We ran HSE06 on r2SCAN+rVV10 geometries on a 4-layer-thick WS2 film with an AbA–CaC–AcA–CaC stacking pattern (atomic planes listed from the bottom, A/B/C for anions and a/b/c for cations) (remark: not checked against measurements) and found that its zone-center VBM energy with the top-side vacuum level set to zero is -5.555 eV, its contribution of layer 1 from the bottom to the valence band maximum is 14 %, its contribution of layer 2 from the bottom to the valence band maximum is 42 %, its contribution of layer 3 from the bottom to the valence band maximum is 36 %, its contribution of layer 4 from the bottom to the valence band maximum is 9 % and its conduction-band minimum (CBM) located 0.53 of the way from Γ to K, measured from the upper-surface vacuum level is -3.814 eV.